DFT results

[DSH] tetragonal ordered AlP0.75As0.25 [I-42m, tetragonal]: theoretical maximum gap around the Fermi energy = 2.229 eV, theoretical gap between the highest occupied and lowest unoccupied levels = 2.229 eV
[rVV10] 1T-TiS2 [P-3m1], Pb substituting for Ti, 1 in 9: D(E) averaged from about 0.4 eV below to about 0.4 eV above EF = 0.277 states/eV per atom
[HSE06] rhombohedral Co3NiAs3S5 [R3, rhombohedral], point defect Cu_{Co}, 1-in-6 replacement: ΔE_sub = 0.49 eV
[PBEsol] tetragonal lanthanum diantimonide (LaSb2) [P4/nmm, tetragonal], (100) surface, 9.0 Å thick: specific surface energy = 0.66 J m⁻²
[r2SCAN] orthorhombic CaScCuS2Te [Cmcm, orthorhombic], point defect Bi_{Te}, 1-in-6 replacement: theoretical gap between the highest occupied and lowest unoccupied levels = 0.000 eV
[r2SCAN] alpha-copper pyrovanadate(010) surface, 5.1 Å thick (remark: not the ground state): specific surface energy = 0.50 J m⁻²
[r²SCAN+SOC] tetragonal CaPd2GeSi [I4mm, tetragonal], point defect Ga_{Si}, 1-in-5 replacement: D(E) averaged from about 0.4 eV below to about 0.4 eV above EF = 0.491 states/eV per atom
[MACE-MPA-0 (machine-learned potential)] InAl5As5Sb [Pm], Si substituting for As (site 2 of 5), 1 in 20: ΔE_sub = 1.38 eV
[PET-MAD-S 1.6 (machine-learned potential)] trigonal intermetallic Y2Pt3PdGa2 [P3m1, trigonal], point defect V_{Y} (q = 0) (next to 6 Ga, 1 Pd and 7 Pt), 32-atom simulation cell, with respect to the elemental phases: defect formation energy = 4.91 eV
[HSE12] monoclinic Hf4Ta2Al3C3 (hafnium tantalum aluminum carbide) [C2/c, monoclinic], point defect Al_{Ta} (q = 0), 24 atoms/cell: D(E) averaged from about 0.4 eV below to about 0.4 eV above EF = 0.257 states/eV per atom
[r²SCAN+SOC] rhombohedral Ti2Hf2MoC5 (titanium hafnium molybdenum carbide) [R-3m, rhombohedral], point defect Sc_{Hf}, 1-in-8 replacement: D(E) averaged from about 0.4 eV below to about 0.4 eV above EF = 0.213 states/eV per atom
[HISS] orthorhombic magnesium orthosilicate (Mg2SiO4) [Fddd, orthorhombic], (001) surface, 10.8 Å thick: electron affinity = 2.63 eV
[vdW-DF2] Sn2Si4C3Ge3 [P1]: D(E) averaged from about 0.4 eV below to about 0.4 eV above EF = 0.195 states/eV per atom
[r2SCAN] monoclinic YLuBi2O8 (yttrium lutetium bismuth oxide) [C2, monoclinic]: atomic volume = 13.0 Å³/atom
[r2SCAN] La2Pt4Al3Si [P-4m2], neutral La-on-Al antisite (5-fold site), 30-atom cell, from the pure elements: defect formation energy = 1.74 eV
[PBEsol] rhombohedral Ca4NiS6 (calcium nickel sulfide) [R-3c, rhombohedral]: formation energy from the elements = -1.55 eV atom⁻¹
[PBEsol] WNiIrCo [Ama2]: D(E) averaged from about 0.4 eV below to about 0.4 eV above EF = 0.877 states/eV per atom, spin polarisation in the vicinity of the Fermi level = -8.79 %, max. atomic spin moment ms = 0.326 Bohr magnetons, alloy formation enthalpy from the Ama2 parent compounds WIr2Co and WNi2Co = 21.37 meV per atom
[PBEsol] monoclinic intermetallic Ba4PtAg2 [C2/m, monoclinic]: lowest optical phonon frequency at Γ (imaginary shown as negative) = 45.01 cm-1
[r²SCAN+D3(BJ)-ATM+SOC] tetragonal intermetallic TaRh2Ga(110) surface [P4/mmm, tetragonal], 8.1 Å thick: work function Φ = 4.59 eV
[r2SCAN] Ba3SrCa2 [P4/mmm], (110) surface, 6.6 Å film: mean nearest-neighbour (NN) spacing = 3.950 angstrom, z_max − z_min of the slab's atomic positions = 3.775 angstrom, minimum nearest-neighbour distance = 3.914 angstrom
[HSE06] monoclinic intermetallic Au5Cu7 [C2/m, monoclinic], point defect V_{Cu} (q = 0) (site 4 of 4), 36 atoms/cell: D(E) averaged from about 0.4 eV below to about 0.4 eV above EF = 0.223 states/eV per atom
[HSEsol] hexagonal LaNiSb (lanthanum nickel antimonide) [P63/mmc, hexagonal], (11-20) surface, 10.9 Å thick: theoretical band gap Eg = 0.00 eV
[PBEsol] tetragonal intermetallic ZrRh2Cu [P4/mmm, tetragonal]: D(E) averaged from about 0.4 eV below to about 0.4 eV above EF = 0.812 states/eV per atom
[PBEsol] tetragonal intermetallic MoNi8 [I4/mmm, tetragonal], point defect H_{i} (q = 0), 27 atoms/cell: D(E) averaged from about 0.4 eV below to about 0.4 eV above EF = 1.177 states/eV per atom
[PET-OMat-S+D3(BJ) (machine-learned potential)] Ca2Pb [Pnma], (100) surface, 7.4 Å film: specific surface energy = 0.78 J m⁻²
[HSE06] orthorhombic WMoSSe3 [Pmm2, orthorhombic], point defect S_{Se} (q = 0) (site 2 of 3), 48 atoms/cell: theoretical maximum gap around the Fermi energy = 1.540 eV, theoretical gap between the highest occupied and lowest unoccupied levels = 1.540 eV
[PBEsol] tetragonal intermetallic CaY4Pt5 [P4/mmm, tetragonal]: compression modulus = 106 GPa
[r²SCAN+SOC] monoclinic intermetallic LaSc3Al8 [Cm, monoclinic], point defect Mg_{Sc} (next to 12 Al, 3 La and 1 Sc), 1-in-9 replacement: D(E) averaged from about 0.4 eV below to about 0.4 eV above EF = 0.524 states/eV per atom
[r²SCAN+rVV10] orthorhombic intermetallic Fe3PtPdNi7 [Pmm2, orthorhombic], point defect V_{Pt} (q = 0), 48 atoms/cell: D(E) averaged from about 0.4 eV below to about 0.4 eV above EF = 0.598 states/eV per atom, spin polarisation in the vicinity of the Fermi level = -54.60 %, total magnetic moment per cell = 62.19 Bohr magnetons, max. atomic spin moment ms = 3.350 Bohr magnetons
[HISS] WMo5N3 [P3m1], neutral N vacancy (site 1 of 3), 36-atom cell: D(E) averaged from about 0.4 eV below to about 0.4 eV above EF = 0.433 states/eV per atom
[OFR2] orthorhombic Sn4Sb2TeSe [Fmm2, orthorhombic], point defect V_{Sb} (q = 0), 32-atom simulation cell, with respect to the elemental phases (remark: doubtful: it includes the strain energy of another functional's geometry): defect formation energy = 0.75 eV
[r2SCAN] monoclinic intermetallic TaNb2W8 [C2/m, monoclinic]: atomic volume = 16.4 Å³/atom